DFT results

Crystal & Space group & Theory & Remark & Result \\
\hline
LaMn2Ga2 & I4/mmm & HSE06 hybrid DFT & not the ground state & polycrystalline shear wave velocity 2.714 km/s; elastic-constant Debye temperature T$_D$ 321.0 K \\
Ca$_2$ZnTe$_2$S & #71 & DFT (PBEsol) & - & polycrystalline shear wave velocity 2.105 km/s; elastic-constant Debye temperature T$_D$ 235.9 K \\
La$_2$Pd$_4$Pt$_3$AuAg$_2$ & #6 & PET-MAD-S 1.6 (machine-learned potential) & - & polycrystalline shear wave velocity 1.780 km/s; elastic-constant Debye temperature T$_D$ 223.9 K \\
ordered Na$_{0.75}$Li$_{0.25}$Br & #221 & DFT (PBEsol) & - & polycrystalline shear wave velocity 1.994 km/s; elastic-constant Debye temperature T$_D$ 226.5 K \\
ordered Ti$_4$Zn$_{0.5}$Cd$_{0.5}$ & #65 & PET-MAD-S 1.6 (machine-learned potential) & - & polycrystalline shear wave velocity 2.642 km/s; elastic-constant Debye temperature T$_D$ 340.7 K \\
Li$_2$AgAuHfS$_4$ & #23 & DFT (PBEsol) & - & polycrystalline shear wave velocity 1.776 km/s; elastic-constant Debye temperature T$_D$ 213.1 K \\
lithium silver gallium oxide LiAg$_2$Ga$_3$O$_6$ & #12 & DFT (PBEsol) & - & polycrystalline shear wave velocity 2.593 km/s; elastic-constant Debye temperature T$_D$ 383.7 K \\
CdZn3Se3Te & Cm & DFT (PBEsol) & - & polycrystalline shear wave velocity 1.986 km/s; elastic-constant Debye temperature T$_D$ 226.2 K \\
Sc6In4GaSn & I4/mmm & PET-MAD-S 1.6 (machine-learned potential) & - & polycrystalline shear wave velocity 2.501 km/s; elastic-constant Debye temperature T$_D$ 296.7 K \\
ordered TaAs$_{0.75}$P$_{1.25}$ & #1 & PET-OMAD-S (machine-learned potential) & - & polycrystalline shear wave velocity 3.228 km/s; elastic-constant Debye temperature T$_D$ 419.5 K \\
kesterite Cu$_2$MnGeS$_4$ & - & DFT (PBEsol) & - & polycrystalline shear wave velocity 2.579 km/s; elastic-constant Debye temperature T$_D$ 327.0 K \\
Be2Si2P3Bi & C2 & N12 & - & polycrystalline shear wave velocity 3.841 km/s; elastic-constant Debye temperature T$_D$ 481.9 K \\
Sc2Ti2SiGe & Imma & PET-OMat-S (machine-learned potential) & - & polycrystalline shear wave velocity 3.471 km/s; elastic-constant Debye temperature T$_D$ 435.5 K \\
Ba3Sr3SSe3Te2 & Cm & PET-OMAD-S+D3(BJ) (machine-learned potential) & - & polycrystalline shear wave velocity 2.182 km/s; elastic-constant Debye temperature T$_D$ 226.2 K \\
ordered AgGe$_{0.5}$Si$_{0.5}$S$_2$ & #42 & DFT (PBEsol) & - & polycrystalline shear wave velocity 1.895 km/s; elastic-constant Debye temperature T$_D$ 231.5 K \\
ordered Ba$_{0.5}$Sr$_{0.5}$AgP$_{0.5}$As$_{0.5}$ & #44 & PET-OMat-S (machine-learned potential) & - & polycrystalline shear wave velocity 2.249 km/s; elastic-constant Debye temperature T$_D$ 250.3 K \\
ordered Cd$_{0.25}$Hg$_{0.5}$Zn$_{0.25}$Te$_{0.5}$S$_{0.5}$ & #8 & Stillinger-Weber (force field) & - & polycrystalline shear wave velocity 1.813 km/s; elastic-constant Debye temperature T$_D$ 200.3 K \\
K3TaSe3S & Cm & DFT (PBEsol) & - & polycrystalline shear wave velocity 1.558 km/s; elastic-constant Debye temperature T$_D$ 163.4 K \\
scandium nickel rhodium boride Sc$_2$Ni$_5$RhB$_4$ & #65 & HSE06 hybrid DFT & - & polycrystalline shear wave velocity 4.180 km/s; elastic-constant Debye temperature T$_D$ 629.3 K \\
HfZr$_2$In$_9$ intermetallic & #69 & PET-OMat-S (machine-learned potential) & - & polycrystalline shear wave velocity 2.114 km/s; elastic-constant Debye temperature T$_D$ 246.3 K \\
lead nickel tin oxide PbNi$_2$Sn$_2$O$_7$ & #139 & DFT (PBEsol) & not the ground state & polycrystalline shear wave velocity 2.926 km/s; elastic-constant Debye temperature T$_D$ 427.3 K \\
Mn3Sn2Al & Cmmm & DFT (PBEsol) & not the ground state & polycrystalline shear wave velocity 2.471 km/s; elastic-constant Debye temperature T$_D$ 333.0 K \\
ordered Cs$_{2.5}$Na$_{0.5}$H$_2$F & #65 & DFT (PBEsol) & - & polycrystalline shear wave velocity 1.367 km/s; elastic-constant Debye temperature T$_D$ 150.1 K \\
YScSi$_2$O$_7$ & #5 & DFT (PBEsol) & - & polycrystalline shear wave velocity 4.125 km/s; elastic-constant Debye temperature T$_D$ 598.1 K \\
Nb$_9$Fe$_2$Ru intermetallic & #12 & PET-OMat-S (machine-learned potential) & - & polycrystalline shear wave velocity 2.542 km/s; elastic-constant Debye temperature T$_D$ 333.8 K \\
ordered Mg$_{0.2}$Zn$_{0.4}$Cd$_{0.4}$Te & #1 & DFT (PBEsol) & - & polycrystalline shear wave velocity 1.756 km/s; elastic-constant Debye temperature T$_D$ 185.9 K; directional harmonic mean hole mass ⟨1/m$_h$*⟩⁻¹ 0.211 m0 \\
FeCoSn2Si2 & C2 & DFT (PBEsol) & - & polycrystalline shear wave velocity 3.278 km/s; elastic-constant Debye temperature T$_D$ 441.8 K \\
scandium hafnium oxide Sc$_2$HfO$_5$ & #63 & DFT (PBEsol) & - & polycrystalline shear wave velocity 3.466 km/s; elastic-constant Debye temperature T$_D$ 488.7 K \\
ordered In$_{0.25}$Al$_{0.75}$P$_{0.5}$Sb$_{0.5}$ & #115 & DFT (PBEsol) & - & polycrystalline shear wave velocity 2.850 km/s; elastic-constant Debye temperature T$_D$ 320.0 K \\
rubidium thorium gold telluride Rb$_2$ThAu$_2$Te$_4$ & #12 & r2SCAN meta-GGA & - & polycrystalline shear wave velocity 1.060 km/s; elastic-constant Debye temperature T$_D$ 106.5 K \\
ordered Ba$_{0.25}$Ca$_{0.75}$PAs & #8 & MACE-MPA-0 (machine-learned potential) & - & polycrystalline shear wave velocity 2.227 km/s; elastic-constant Debye temperature T$_D$ 258.0 K \\
lead calcium molybdenum oxide Pb$_2$CaMoO$_6$ & #12 & HISS & - & polycrystalline shear wave velocity 2.392 km/s; elastic-constant Debye temperature T$_D$ 330.4 K \\